DFT results

- AgIn5 [Cmmm], (010) surface, 6.5 Å film: r2SCAN density of states N(E) averaged over approximately E_F ± 0.2 eV 0.630 states/eV per atom
- BaNiGe [P4/nmm], (101) facet, 11.3 Å thick layer: r2SCAN density of states N(E) averaged over approximately E_F ± 0.2 eV 0.733 states/eV per atom
- Y3Rh2Ag [P4/mmm], (101) facet, 9.7 Å thick layer: PBEsol density of states N(E) averaged over approximately E_F ± 0.2 eV 0.817 states/eV per atom
- La3AuZn2 [P4/mmm], (110) surface, 5.3 Å film: r2SCAN density of states N(E) averaged over approximately E_F ± 0.2 eV 1.345 states/eV per atom
- Y2Zr2N3 [C2/m], (001) facet, 16.6 Å thick layer: HSE06 density of states N(E) averaged over approximately E_F ± 0.2 eV 0.378 states/eV per atom
- BaRu2BP [I4mm], (100) surface, 8.0 Å film: PBEsol density of states N(E) averaged over approximately E_F ± 0.2 eV 0.511 states/eV per atom
- Hf2GaC [R-3m], (11-20) facet, 4.9 Å thick layer: rev-vdW-DF2 density of states N(E) averaged over approximately E_F ± 0.2 eV 0.712 states/eV per atom
- L12 FePd3, (311) facet, 4.6 Å thick layer: HSE06 (remark: doubtful: the cells may be in different spin or electronic states, so their differences needn't come from the stated change) density of states N(E) averaged over approximately E_F ± 0.2 eV 0.257 states/eV per atom, spin polarization ratio near the Fermi energy -16.41 %, largest local spin magnetic moment μ_spin 3.852 Bohr magnetons
- ScZrP2 [R-3m]: r²SCAN+SOC density of states N(E) averaged over approximately E_F ± 0.2 eV 0.373 states/eV per atom, average band velocity magnitude at E_F 6.439 10⁵ m/s
- La2PtPd2 [Immm], (001) facet, 12.1 Å thick layer: HSEsol density of states N(E) averaged over approximately E_F ± 0.2 eV 0.568 states/eV per atom
- Mg8PdAu2 [Immm], (001) facet, 6.2 Å thick layer: v2-sregTM (remark: doubtful) density of states N(E) averaged over approximately E_F ± 0.2 eV 0.382 states/eV per atom
- W7Ni6 [R-3m], (10-11) surface, 12.2 Å film: HSE06 density of states N(E) averaged over approximately E_F ± 0.2 eV 0.586 states/eV per atom